With DFT-HSE06, we obtain for a 2D form of ordered Sn0.5Ge0.5Se (+0.8% in-plane uniaxial strain perpendicular to the shortest lattice vector) (remark: doubtful: the k-points may have missed a band edge, or a crossing of bands) a theoretical band gap of 1.27 eV. With PBE0@PBE, we obtain for trigonal ordered Ga0.75In0.25P in No. 156 a theoretical band gap of 2.38 eV.